{"formula": "reaction of adsorbed cyclo[CCH(O)CH₂CH₂CCHCH₂CH₂] with adsorbed O to adsorbed cyclo[CCH(O)CH₂CH₂CCHCHCH₂] and OH on Rh(100)", "xc": "harmonic transition-state theory on rev-vdW-DF2", "remark": "this method missed its lab check on barriers; a lower path, on which other bonds change too, may exist", "base-10 logarithm of the per-site forward rate constant in s⁻¹ at 200 °C and unit coverages": -0.9, "base-10 logarithm of the per-site forward rate constant in s⁻¹ at 300 °C and unit coverages": 1.5, "base-10 logarithm of the per-site forward rate constant in s⁻¹ at 400 °C and unit coverages": 3.2, "log10 kb (s⁻¹ per site, unit coverages) at 300 °C": -3.4}
{"formula": "amorphous 1:2:1 indium-gallium-zinc oxide", "case": "Ga atom (bonded to 4 O at 1.86 to 1.88 Å), defect-free, quenched sample 7", "xc": "HSE06 on r2SCAN geometries", "remark": "such values missed their lab check; a learned potential made the glass", "C_Q(⁷¹Ga) [MHz]": 13.7}
{"formula": "polar orthorhombic (Pca21) ZrO2 with V on 12.5% of the cation sites and N on 6.25% of the anion sites", "case": "stress-free, one quasi-random Zr28V4O60N4 cell, uniform polarization reversal with the polar and spacer layers swapping roles", "xc": "LDA", "remark": "the same calculation in r2SCAN+rVV10 missed its lab check; the polar phase is strongly distorted; a more distorted form of the stress-free polar phase is lower; real films switch at far lower fields", "intrinsic Ec from the steepest slope of the path (forward) [MV/cm]": 6.2, "intrinsic coercive field from the maximum slope of the switching path, backward [MV/cm]": 1.5}
{"formula": "HN(CH₃)₂ on the (001) face of Al/Cu-terminated η2-CuAl in the b < c < a setting", "xc": "RPBE//rev-vdW-DF2", "remark": "the same calculation in rev-vdW-DF2 missed its lab check", "chemisorption or physisorption energy (negative if bound) [eV]": -0.68, "energy of formation from CH₄(g), NH₃(g) and H₂(g) [eV]": 1.51}
{"formula": "bare amorphous InGaZnO4", "case": "one impact of a neutral 25 eV Ar atom, incident along the normal, on a line that passes 0.86 Å from O 2.0 Å below the top and 1.02 Å from Zn 2.0 Å below the top, slab at 0 K, depths below the host's highest atom, negative above it", "xc": "r2SCAN molecular dynamics", "remark": "one trajectory, not a mean; a learned potential made the glass", "kinetic energy (KE) of the bombarding particle after 70.7 fs [eV]": 2.34, "kinetic energy (KE) of the bombarding particle after 88.7 fs [eV]": 2.39, "kinetic energy (KE) of the bombarding particle after 106.7 fs [eV]": 2.40, "kinetic energy (KE) of the bombarding particle after 124.7 fs [eV]": 2.40, "kinetic energy (KE) of the bombarding particle after 142.5 fs [eV]": 2.40}
{"formula": "orthorhombic Hf₀.₅Zr₀.₅O₂ capacitor with TiN(111) electrodes", "case": "Ti atom (bonded to 1 O at 2.01 Å and 6 N at 2.17 to 2.24 Å; bonded to the added O; 2.5 Å into the electrode from the electrode's outer plane that the polarization points away from) at interstitial O (2.6 Å into the electrode from the electrode's outer plane that the polarization points towards) in a stack", "xc": "r2SCAN ΔSCF", "remark": "atoms' shifts narrowly missed their lab check; one small model of the interface; a lower structure may be missing; the stack's own moments are left out", "Ti 2p3/2 CEBE (zero at EF, scale calibrated to one measured line) [eV]": 455.48, "ΔEB(Ti 2p) relative to the electrode-interior average without the defect [eV]": 0.36}
{"formula": "sinoite (disilicon dinitride oxide)", "case": "B–B defect pair (B_Si–B_Si), charge -1, spin 1/2, about C1 symmetry, nucleus: Si with 1 O at 1.62 Å and 3 N at 1.71 to 1.79 Å, 1.79 Å from the atom with the most spin", "xc": "DD-PBE0 on HSE06 geometries", "remark": "the isotropic part lacks core polarization", "isotropic part of the ²⁹Si hyperfine tensor [MHz]": 34.9, "anisotropic HF interaction constant b for ²⁹Si (defined by A∥ = a + 2b) [MHz]": -0.59}
{"formula": "Si₃₀B₈O₇₂ glass (a borosilicate with cation ratio B:Si = 4:15)", "case": "one CO2 molecule, at one cell's bottleneck, in a ring of 6 Si, 2 B and 8 O atoms, centred 1.98 Å from the nearest atom of the undisturbed glass, closest contact C to O 2.32 Å, at the transition state", "xc": "r2SCAN+rVV10", "remark": "the glass is a bond-switching model", "7th highest harmonic vibrational wavenumber of the guest in the rigid glass [cm^-1]": 190, "8th highest harmonic vibrational wavenumber of the guest in the rigid glass [cm^-1]": 130}
{"formula": "rutile SnO2", "sg": "P42/mnm", "case": "In on Sn's site next to In on Sn's site, in its lowest form at each charge", "xc": "HSE", "remark": "the supercell may bias an open shell's anisotropy; not checked against measurements", "dE_f/dε_∥ ((001) biaxial strain, tension positive, charge state -1, EF = E_VBM) [meV/%]": -141, "strain sensitivity of the defect formation energy under [100] uniaxial tensile stress, signed minimum over orientations (q = -1, Fermi level at VBM) [meV/%]": -31, "upper limit over orientations of the formation energy vs. tensile strain slope, uniaxial stress along [100], charge -1, Fermi energy at the valence band edge [meV/%]": -28}
{"formula": "As on Se's site in free-standing monolayer 1T-HfSe2", "xc": "r2SCAN+rVV10", "remark": "a shallow level, mostly set by the cell's size; depends on the cell's size; one charge is never the lowest in HSE06 (negative U); such values missed their lab check", "(-1/0) thermodynamic transition level above the valence band edge [eV]": 0.22, "(-1/0) thermodynamic transition level below the conduction band edge [eV]": 0.73, "defect level ε(0/-1) with respect to the vacuum level [eV]": -5.67}
{"formula": "near-interfacial V_O in an amorphous Hf₀.₅Zr₀.₅O₂/SiO₂ bilayer, both layers amorphous", "case": "0.3 Å into the amorphous Hf0.5Zr0.5O2 from interface 1", "xc": "TASK", "remark": "one site in one model; a lower structure may be missing; the same calculation in HSE06 missed its lab check", "E(+2/0) − EV, with EV of amorphous Hf₀.₅Zr₀.₅O₂ [eV]": 2.99}
{"formula": "Si on Ga's site near the interface of Al2SiO5 on GaN(0001)", "case": "3.5 Å into the GaN from interface 1, the Ga face, (0001), of GaN against Al2SiO5", "xc": "r²SCAN", "remark": "one site in one model; shallow levels aren't counted", "stable charge state q for EF anywhere in the GaN band gap [e]": 1}
{"formula": "gaseous ZrCl2(OiPr)", "case": "name: dichloro(isopropoxo)zirconium", "xc": "G0W0@ωB97X-D3(BJ)//ωB97X-D3(BJ)", "remark": "not checked against measurements", "binding energy of the occupied level numbered 13 from the HOMO, degenerate sets counted once [eV]": 16.9, "binding energy of the occupied level numbered 14 from the HOMO, degenerate sets counted once [eV]": 19.8, "binding energy of the occupied level numbered 15 from the HOMO, degenerate sets counted once [eV]": 23.0, "binding energy of the occupied level numbered 16 from the HOMO, degenerate sets counted once [eV]": 24.1, "binding energy of the occupied level numbered 17 from the HOMO, degenerate sets counted once [eV]": 24.8, "binding energy of the occupied level numbered 18 from the HOMO, degenerate sets counted once [eV]": 30.5}
{"formula": "the reaction Si3H8* → SiH3SiH2SiH2* + H* on Co/Si-terminated CoSi(100) precovered with 0.6 iPr-dad per nm²", "case": "1.56 nm² cell, iPr-dad: 1,4-diisopropyl-1,4-diazabutadiene", "xc": "harmonic transition-state theory on optB88-vdW//rev-vdW-DF2", "remark": "the same calculation in rev-vdW-DF2 missed its lab check on clean surfaces' barriers; an adsorbate has partly split; an adsorbed state may be short-lived; it may split as it lands", "log10 kf(200 °C) in s⁻¹": 11.2, "log10 kf(300 °C) in s⁻¹": 11.6, "log10 kf(400 °C) in s⁻¹": 11.9}
{"formula": "wurtzite CdS (P63mc) with Al on 2.78% of the Cd sites (5.5×10²⁰ cm⁻³)", "case": "periodic array of neutral dopants, at the undoped r2SCAN+rVV10 lattice, no spin-orbit coupling", "xc": "HSE06 on r2SCAN geometries", "remark": "not checked against measurements", "band velocity at the Fermi surface normalized to the undoped band's (corrected for the dopant array's band folding)": 1.01, "unfolded spectral weight at the Fermi level [%]": 98, "Al character of the band at the Fermi surface [%]": 1.1, "contribution of the replaced host atom to the band at the Fermi surface before doping [%]": 1.3}
{"formula": "single F atom adsorbed on monolayer 1T-PtSe₂", "xc": "transition-state theory on PBEsol with r2SCAN+rVV10's prefactor", "remark": "the same calculation in r2SCAN+rVV10 missed its lab check on barriers", "Γ_hop per path in the easiest direction at 25 °C [s⁻¹]": 5.8e+08, "Γ_hop per path in the easiest direction at 100 °C [s⁻¹]": 3.7e+09, "Γ_hop per path in the easiest direction at 250 °C [s⁻¹]": 3.1e+10, "Γ_hop per path in the easiest direction at 400 °C [s⁻¹]": 1e+11}